Tl2SiSe2S (space group C2/m) by r2SCAN+rVV10 => conduction-band effective mass 0.62 m_0
Cu2BeSiTe4 (space group I-42m) by r2SCAN+rVV10 => conduction-band effective mass 0.28 m_0
Tl6Br5F (space group C2/m) by r2SCAN+rVV10 => conduction-band effective mass 0.31 m_0
ferroelectric RDP (space group Fdd2) by DFT (r2SCAN) => conduction-band effective mass 0.51 m_0
ordered Ta0.5Nb0.5ON (space group C2/m) by DFT (r2SCAN) => conduction-band effective mass 1.20 m_0
AcCuZr2N4 (space group Cmcm) by DFT (r2SCAN) => conduction-band effective mass 1.00 m_0
RaCaMgAs2 (space group Cmc21) by r2SCAN+rVV10 => conduction-band effective mass 0.37 m_0
AgFeF5 (space group C2/c) by r2SCAN+U => conduction-band effective mass 3.00 m_0
CoZr6Br15 (space group Im-3m) by r2SCAN+rVV10 => conduction-band effective mass 1.40 m_0
Lu2HgS4 (space group Fd-3m) by DFT (r2SCAN) => conduction-band effective mass 0.14 m_0
Cs2Ca3F8 (space group C2/m) by DFT (r2SCAN) => conduction-band effective mass 0.61 m_0
C14H10F6N2 (space group P-1) by r2SCAN+rVV10 => conduction-band effective mass 11.00 m_0
Na2MoF5 (space group C2/c) by r2SCAN+U => conduction-band effective mass 1.90 m_0
C11H11ClNO5Re (space group Pc) by r2SCAN+rVV10 => conduction-band effective mass 3.10 m_0
Ag4TiS5 (space group I4) by DFT (r2SCAN) => conduction-band effective mass 0.58 m_0
orthorhombic barium metaniobate (space group C2221) by DFT (r2SCAN) => conduction-band effective mass 1.50 m_0